Computed values

At the AM05 level, palladium on the iridium site (12-fold site) in Hf$_{3}$Ir$_{5}$B$_{2}$ [P4/mbm] (10% Pd-doped) shows a density of states within about 0.4 eV of the Fermi level of 0.391 states/eV per atom.
According to PBEsol, Mn substituting for Ta in TaS2 [R-3m] (1 in 8) has a density of states within about 0.4 eV of the Fermi level of 0.458 states/eV per atom, a spin polarisation near the Fermi level of 6.10 % and a largest spin moment on one atom of 3.726 μB.
According to HSE06, YHfB$_{4}$ [P-3m1] has a density of states within about 0.4 eV of the Fermi level of 0.188 states/eV per atom.
At the HSE06 level, Hf$_{2}$Nb$_{2}$Ti$_{3}$C$_{7}$ [R-3m] shows a density of states within about 0.4 eV of the Fermi level of 0.151 states/eV per atom.
At the LDA level, Cu3In [Immm] shows a density of states within about 0.4 eV of the Fermi level of 0.267 states/eV per atom.
According to r2SCAN, LiSc$_{2}$Ni [P4/mmm] has a density of states within about 0.4 eV of the Fermi level of 0.757 states/eV per atom.
At the r2SCAN level, V4InAlC2 [P-6m2] shows a density of states within about 0.4 eV of the Fermi level of 0.602 states/eV per atom.
At the HSE06 level, a neutral indium-on-gold antisite defect (11-fold site) in CoPdAu$_{2}$In [P3m1] (supercell size: 30 atoms) shows a density of states within about 0.4 eV of the Fermi level of 0.372 states/eV per atom, a spin polarisation near the Fermi level of -1.03 %, a net spin moment of the cell of 0.154 μB and a largest spin moment on one atom of 2.159 μB.
According to LDA, a neutral nitrogen vacancy in Nb$_{2}$CN [Cmc2$_{1}$] (supercell size: 32 atoms) has a density of states within about 0.4 eV of the Fermi level of 0.513 states/eV per atom.
At the LDA level, a neutral arsenic vacancy in B$_{6}$N$_{3}$P$_{2}$As [P3m1] (supercell size: 48 atoms) shows a density of states within about 0.4 eV of the Fermi level of 0.085 states/eV per atom.
According to OFR2, aluminum on the arsenic site (site 2 of 2) in Cs$_{2}$Mo$_{3}$As$_{3}$ [P-6m2] (1 out of 12) has a density of states within about 0.4 eV of the Fermi level of 0.562 states/eV per atom.
According to HSE06, the neutral hafnium self-interstitial in HfCuGeSi [P4/nmm] (supercell size: 32 atoms) has a density of states within about 0.4 eV of the Fermi level of 0.199 states/eV per atom.
At the PBEsol level, gallium on the aluminum site in inverse Heusler Fe$_{2}$CoAl (1 out of 8) shows a density of states within about 0.4 eV of the Fermi level of 0.831 states/eV per atom, a net spin moment of the cell of 38.99 μB and a largest spin moment on one atom of 2.529 μB.
According to PBEsol, molybdenum on the manganese site in V$_{2}$CrMn [P4/mmm] (1 out of 8) has a density of states within about 0.4 eV of the Fermi level of 0.674 states/eV per atom.
At the r²SCAN+D3(BJ)+SOC level, B substituting for P in BaPdP [P213] (1 in 16) shows a density of states within about 0.4 eV of the Fermi level of 0.408 states/eV per atom.
According to HSE06, a neutral Mg vacancy (8-fold site) in Ba3SrMg4 [P4/mmm] (32-atom cell) has a density of states within about 0.4 eV of the Fermi level of 0.858 states/eV per atom.
At the vdW-DF2 level, gallium on the silicon site in beta-ZrSi [Cmcm] (1 out of 12) shows a density of states within about 0.4 eV of the Fermi level of 0.337 states/eV per atom.
At the PBEsol level, hafnium on the calcium site in CaIn$_{3}$ [P6$_{3}$/mmc] (1 out of 6) shows a density of states within about 0.4 eV of the Fermi level of 0.476 states/eV per atom.
At the PBEsol level, RuPtCuAl$_{6}$ [P4mm] shows a density of states within about 0.4 eV of the Fermi level of 0.407 states/eV per atom.
According to PBEsol, boron on the carbon site (site 2 of 3) in Sn$_{2}$Ge$_{7}$C$_{3}$ [Cm] (1 out of 9) (remark: doubtful: it relaxed to a cell whose proportions differ from the given one's by over 8%) has a density of states within about 0.4 eV of the Fermi level of 0.089 states/eV per atom.
According to HSE06, Ti$_{4}$SnTe$_{8}$ [I-4m2] has a density of states within about 0.4 eV of the Fermi level of 0.277 states/eV per atom, a spin polarisation near the Fermi level of 82.71 % and a largest spin moment on one atom of 0.982 μB.
According to PBEsol, tungsten on the vanadium site (site 1 of 7) in V$_{15}$Mn [Cmmm] (1 out of 30) has a density of states within about 0.4 eV of the Fermi level of 1.433 states/eV per atom.
At the HSE06 level, silver on the palladium site in PdNi$_{2}$Sn [P4/mmm] (1 out of 8) (remark: doubtful: the average over energy may be far from the value at the Fermi level itself, and can even change the other way) shows a density of states within about 0.4 eV of the Fermi level of 0.267 states/eV per atom.
According to PBEsol, Hf substituting for Ba (20-fold site) in BaPt3 [C2/m] (1 in 9) has a density of states within about 0.4 eV of the Fermi level of 0.593 states/eV per atom.
According to r²SCAN+SOC, a neutral iridium vacancy in Sr$_{2}$IrN$_{2}$ [I4/mmm] (supercell size: 25 atoms) has a density of states within about 0.4 eV of the Fermi level of 0.430 states/eV per atom.
According to r2SCAN, a neutral indium vacancy (site 1 of 3) in In$_{3}$Al$_{3}$N$_{4}$As$_{2}$ [Cm] (supercell size: 36 atoms) has a density of states within about 0.4 eV of the Fermi level of 0.139 states/eV per atom.
At the PBEsol level, sulfur on the selenium site (site 2 of 3) in Y$_{6}$BiSe$_{5}$ [C2/m] (1 out of 15) shows a density of states within about 0.4 eV of the Fermi level of 0.462 states/eV per atom.
According to GFN1-xTB (tight binding), a neutral germanium vacancy (next to 1 C) in Ge$_{7}$C [P-43m] (supercell size: 32 atoms) has a density of states within about 0.4 eV of the Fermi level of 0.347 states/eV per atom.
At the HSE06 level, neutral interstitial lithium in TiSi$_{3}$TaC$_{5}$ [P3m1] (supercell size: 40 atoms) shows a density of states within about 0.4 eV of the Fermi level of 0.143 states/eV per atom.
According to r²SCAN+SOC, Ag substituting for Cu (site 3 of 3) in PdCu6 [R-3m] (1 in 24) has a density of states within about 0.4 eV of the Fermi level of 0.289 states/eV per atom.
According to PBEsol, neutral interstitial nitrogen in TaMo [P4mm] (supercell size: 24 atoms) has a density of states within about 0.4 eV of the Fermi level of 0.532 states/eV per atom.
At the HSE06 level, a neutral tantalum vacancy (9-fold site) in Ta$_{2}$Si [Pnma] (supercell size: 24 atoms) shows a density of states within about 0.4 eV of the Fermi level of 0.298 states/eV per atom.